First-principles data

hexagonal La2O3 (P-3m1), N on O's site next to N on O's site, charge -1, spin 1/2, on the O site with 6 La at a mean 2.73 Å and the O site with 4 La at a mean 2.39 Å, about Cs symmetry, nucleus: La with 6 O at 2.37 to 2.80 Å and 1 N at 2.74 Å, 2.74 Å from the atom with the most spin
functional: r2SCAN on HSE06 geometries
remark: this charge is never the stable one; the isotropic part lacks core polarization
A$_{iso}$(¹³⁹La): -22.3 MHz
lanthanum-139 axial hyperfine parameter b (with A∥ = a + 2b): -1.86 MHz

a Ga dangling bond (backed by three N) with Si in place of the Ga near the interface of SiO2 on GaN(1-100), 0.6 Å into the GaN from interface 1
functional: r2SCAN
remark: one site in one model; not checked against measurements
passivation reaction energy (negative if exothermic) exchanging atoms with Si and α-Ga (Fermi level at mid-gap of GaN): -0.12 eV

CH$_{3}$CH(CH$_{3}$)OH(ads) → CH$_{3}$CH(CH$_{3}$)O(ads) + H(ads) on Me-amd-precovered (2.5 nm⁻²) Rh(111), 1.57 nm² cell, Me-amd: N,N'-dimethylacetamidinate
functional: rev-vdW-DF2
remark: this method missed its lab check on clean surfaces' barriers; any barrier to entering the layer is left out
E$_{TS}$ − E(gas-phase reactant): -0.13 eV

rhenium (P6$_{3}$/mmc), free-standing [0001] nanowire (d = 0.74 nm), 13 atoms per unit cell
functional: PBEsol on rescaled r2SCAN geometries
remark: not checked against measurements
per-atom excess energy E$_{exc}$ vs. bulk (0 K): 1.813 eV/atom
effective surface energy γ$_{eff}$ at 0 K (excess energy per nominal area): 3.67 J/m^2